DFT results

## TaMo8 in I4/mmm, +1.5% biaxial strain in the (100) plane, other dimensions held
optPBE-vdW results
DOS within ~0.2 eV of E$_F$: 0.592 states/eV per atom
E$_{strain}$: 12.27 meV per atom
mean in-plane stress (negative in compression): 8.208 GPa

## Sc$_3$VIr$_4$ in R$\bar{3}$m, #166
PBEsol results
cell volume per atom: 15.6 A^3/atom